When B on Al's site next to Sc on Al's site in wurtzite AlN in P63mc (charge +1, spin 1/2, about Cs symmetry, nucleus: Al with 4 N at 1.88 to 1.90 Å, 4.61 Å from the atom with the most spin, mean of 2 alike) is calculated with hybrid DFT (HSE06), the quadrupole coupling eQVzz/h of ²⁷Al is -1.59 MHz, the field-gradient asymmetry η is 0.69, the net spin on the atom (in its Voronoi cell) is 0.004 electrons, the net p spin on the atom (in its PAW sphere) is 0.002 electrons and the net d spin on the atom (in its PAW sphere) is 0.001 electrons.
When the Si(Al)–Ca(Al) complex in corundum (alumina) (charge +2, spin 1, about C1 symmetry, nucleus: Al with 6 O at 1.80 to 2.20 Å, 2.2 Å from the atom with the most spin) is calculated with PBEsol on HSE06 geometries, the quadrupole coupling eQVzz/h of ²⁷Al is -6.82 MHz and the net spin on the atom (in its Voronoi cell) is -0.002 electrons.